Calculated properties

Formula	Case	Theory	Remark	Pt–H bond length [Å]	Pt-Pt bond length (min) [Å]	Pt-Pt bond length (max) [Å]	d(Pt–Si_ads) [Å]
uncovered (111) face of platinum	surface Pt atom (bonded to H and 9 Pt, and to Si of the adsorbate; 0.2 Å above the adsorbate-free surface's top heavy atom) beside reacted SiHMe3 (split into C3H9Si (on Pt) and H (on Pt)), coverage = 0.94/nm2	r2SCAN+rVV10	other products may be lower	1.87	2.74	2.97	2.37